According to rev-vdW-DF2, the dissociation of adsorbed CH3CH(CH3)NCHCHNH into adsorbed CH3CH(CH3)NCHCHN and H on the Ni/Si-terminated NiSi(111) surface (remark: this method missed its lab check; the surface itself rearranges) has an activation energy from the adsorbed reactant of 1.27 eV.

According to r2SCAN+rVV10//rev-vdW-DF2, the reaction Ir(cod)(Cp)* → Ir(Cp)* + cod* on Ir(111) (cod: 1,5-cyclooctadiene) (remark: the same calculation in rev-vdW-DF2 missed its lab check; DFT didn't follow the whole path) has an activation energy from the adsorbed reactant of 1.73 eV and a saddle-point energy with respect to the gaseous reactant of 0.17 eV.

According to RPBE//rev-vdW-DF2, the dissociation of adsorbed Si2H6 into adsorbed SiH3SiH2 and H on O-precovered Mo(110) (10.7 O atoms per nm²) (surface cell area 1.12 nm²) (remark: the layer rearranges into a higher form than its reference, and a lower one may exist; an adsorbate has partly split; an adsorbed state may be short-lived; it may split as it lands; the layer has a lower arrangement that the search missed; the barrier may be too low, as DFT didn't follow the whole path; the reactant is unbound in this method, so this means little) has an activation energy from the adsorbed reactant of 0.38 eV.

According to RPBE//rev-vdW-DF2, splitting of C2H5* into CH3* and CH2* on Al-terminated γ-TiAl(110) has an activation energy from the adsorbed reactant of 1.49 eV.

According to rev-vdW-DF2, the reaction W((CH3)3CN)2(N(CH3)2)* → W((CH3)3CN)(N(CH3)2)* + (CH3)3CN* on Si-terminated tetragonal WSi2(112) (remark: this method missed its lab check) has an activation energy from the adsorbed reactant of 1.18 eV.

At the rev-vdW-DF2 level, the bond scission of adsorbed CCHCHCHCHC that gives CCHCHCCHC* and H* on ruthenium (0001) (remark: this method missed its lab check) shows an activation energy from the adsorbed reactant of 0.53 eV.

According to optB88-vdW//rev-vdW-DF2, the fragmentation of the cyclic adsorbate C(CH2CH3)(SiI)CHCHCHCH into ethyl-Cp and SiI adspecies on the silicon-terminated (111) facet of NiSi2 (remark: the same calculation in rev-vdW-DF2 missed its lab check) has an activation energy from the adsorbed reactant of 0.65 eV.

At the rev-vdW-DF2 level, the dissociation of SiH3N(C(CH3)(NCH(CH3)2))(CH(CH3)2)* into iPr-amd* and SiH3* on the Co(0001) surface (iPr-amd: N,N'-diisopropylacetamidinate) (remark: this method missed its lab check; the path may rise further; it probably has a faster way to split; only an estimate, as no saddle converged; further bonds break past the saddle) shows an activation energy from the adsorbed reactant of 0.31 eV and a saddle-point energy with respect to the gaseous reactant of -0.21 eV.

At the rev-vdW-DF2 level, SiCl2CH3(ads) → SiClCH3(ads) + Cl(ads) on TiSi(210) (Si termination, b < c < a setting) (remark: this method missed its lab check) shows an activation energy from the adsorbed reactant of 0.12 eV.

At the RPBE//rev-vdW-DF2 level, Me-amd transfer from adsorbed Al(N(CH3)2)2(Me-amd) to the Al/Ni-terminated NiAl(110) surface (leaving adsorbed Al(N(CH3)2)2) (Me-amd: N,N'-dimethylacetamidinate) (remark: the saddle is mainly another motion than the bond's breaking) shows an activation energy from the adsorbed reactant of 0.53 eV and a saddle-point energy with respect to the gaseous reactant of 0.55 eV.

According to rev-vdW-DF2, the bond scission of adsorbed BHCl that gives BCl* and H* on nickel (111) (remark: this method missed its lab check) has an activation energy from the adsorbed reactant of 0.06 eV.

At the optB88-vdW//rev-vdW-DF2 level, the reaction SiH2OC(CF3)(CHC(CF3)(O))* → hfac* + SiH2* on Rh(211) (hfac: hexafluoroacetylacetonate) (remark: the same calculation in rev-vdW-DF2 missed its lab check; further bonds break past the saddle) shows an activation energy from the adsorbed reactant of 0.13 eV.

At the optB88-vdW//rev-vdW-DF2 level, H loss from Si2H6* to give SiH3SiH2* and H* on the Si-terminated (111) facet of CoSi2 already carrying 16.1 Si adatoms per nm² (surface cell area 1.12 nm²) (remark: the same calculation in rev-vdW-DF2 missed its lab check on clean surfaces' barriers) shows an activation energy from the adsorbed reactant of 0.64 eV, an E_a,rev (from separately adsorbed products) of 1.57 eV and a saddle-point energy with respect to the gaseous reactant of 0.22 eV.

At the RPBE//rev-vdW-DF2 level, breakdown of CHNH already adsorbed on Al/Ir-terminated IrAl(110) into CH* and NH* shows an activation energy from the adsorbed reactant of 1.34 eV.

At the RPBE//rev-vdW-DF2 level, the MoSi2(10-11) surface reaction HCHO* → CH2* + O* (hexagonal crystal structure, Si-terminated slab) shows an activation energy from the adsorbed reactant of 1.20 eV and a saddle-point energy with respect to the gaseous reactant of -0.15 eV.

At the RPBE//rev-vdW-DF2 level, CCHCHCHC* → CHCHCHC* + C* on the Si/Ti-terminated C54-TiSi2(131) surface (a < b < c) shows an activation energy from the adsorbed reactant of 1.89 eV.

According to optB88-vdW//rev-vdW-DF2, breakdown of SiClN(CH3)2 already adsorbed on Co/Si-terminated CoSi(100) into N(CH3)2* and SiCl* (remark: the same calculation in rev-vdW-DF2 missed its lab check) has an activation energy from the adsorbed reactant of 0.81 eV.

According to r2SCAN+rVV10//rev-vdW-DF2, the reaction Al(CH3)3* → Al(CH3)2* + CH3* on Al/Rh-terminated RhAl(110) (remark: the same calculation in rev-vdW-DF2 missed its lab check; the top lies below the separated reactants or products) has an activation energy from the adsorbed reactant of -0.03 eV and a saddle-point energy with respect to the gaseous reactant of -1.70 eV.

At the r2SCAN+rVV10//rev-vdW-DF2 level, the reaction Ru(dmbd)(CO)3* → Ru(CO)3* + dmbd* on Al-terminated RuAl(100) (dmbd: 2,3-dimethylbutadiene) (remark: the same calculation in rev-vdW-DF2 missed its lab check; DFT didn't follow the whole path) shows an activation energy from the adsorbed reactant of 0.41 eV and a saddle-point energy with respect to the gaseous reactant of -0.82 eV.

According to r2SCAN+rVV10//rev-vdW-DF2, the reaction SiF2N(CH3)2* → N(CH3)2* + SiF2* on Si-terminated MnP-type RhSi(011) (axes b < a < c) (remark: the same calculation in rev-vdW-DF2 missed its lab check) has an activation energy from the adsorbed reactant of 0.63 eV.

At the r2SCAN+rVV10//rev-vdW-DF2 level, the bond scission of adsorbed C2H5 that gives CH3CH* and H* on copper (111) (remark: the same calculation in rev-vdW-DF2 missed its lab check) shows an activation energy from the adsorbed reactant of 1.09 eV.

According to RPBE//rev-vdW-DF2, Al(CH3)Br(a) → Al(CH3)(a) + Br(a) on the Al-terminated (110) face of Al3Ta (remark: the saddle has no imaginary mode on a rigid slab) has an activation energy from the adsorbed reactant of 0.32 eV.

At the optB88-vdW//rev-vdW-DF2 level, the reaction Ir(acac)(CO)* → Ir(acac)* + CO* on Si-terminated IrSi(011) (axes b < a < c) (acac: acetylacetonate) (remark: the same calculation in rev-vdW-DF2 missed its lab check; the barrier may be far too high, as the path may not begin at the reactant's lowest pose) shows an activation energy from the adsorbed reactant of 1.70 eV.

According to optB88-vdW//rev-vdW-DF2, Si(CH3)(CHCH2)(ads) → SiCH3(ads) + CH2CH(ads) on Al-terminated theta-CuAl2(001) (remark: the same calculation in rev-vdW-DF2 missed its lab check) has an activation energy from the adsorbed reactant of 1.01 eV.